Computed values

delafossite PdCoO2 (space group R-3m), under biaxial strain of -1.2% in the (0001) plane | PET-MAD-S 1.6 (machine-learned potential) | lowest zone-center optical phonon frequency (negative if imaginary): 150.8 1/cm
GeSiS2Se2 (space group C2) | DFT-r2SCAN | lowest zone-center optical phonon frequency (negative if imaginary): 65.16 1/cm | mean phonon thermal conductivity κph at a temperature of 300 K: 6.204 W/(m K) | κl,avg (300 K, no isotope scattering): 6.422 W/(m K)
PbZnSe2 (space group Pmn21) | PET-OMAD-S (machine-learned potential) | lowest zone-center optical phonon frequency (negative if imaginary): 31.00 1/cm
TiPt4Al (space group Cmmm), on the lattice of TiCu4Al | DFT-r2SCAN | lowest zone-center optical phonon frequency (negative if imaginary): -97.79 1/cm